Computed values

r2SCAN+rVV10 gives a full inhibitor layer of pentanenitrile (bound by BuCN → C5H8N* + ½ H2) on clean Ru(0001) (1.57 nm² periodic slab, molecular surface concentration 2.5 nm⁻²) a mean surface-adsorbate C-Ru bond length of 2.21 Å, a mean surface-adsorbate N-Ru bond length of 2.10 Å, a mean qB of the largest adsorbed fragment of each molecule of -1.06 e and a change in the cell's dipole moment from the uninhibited surface (positive if its positive end points outward) of 1.21 e Å.